Calculated properties

compound  space group  theory  remark  formation energy from the elements [eV atom⁻¹]
Mo2IrNi  P4/mmm, No. 123  hybrid DFT (HSE06)  doubtful: it includes the strain energy of another functional's geometry  -0.10
Sr2HfS4  Pbam, No. 55  DFT (PBEsol)  -  -1.95